| crystal | symmetry | method | result |
|---|---|---|---|
| tetragonal AgMnBaAs2 | I-4m2 | DFT-r2SCAN | interband imaginary permittivity ε″ at 3 eV 10; interband imaginary permittivity ε″ at 5 eV 7.3 |
| rhombohedral IrMgLa2O6 | R-3 | DFT-HSE06 | computed energy gap 1.20 eV |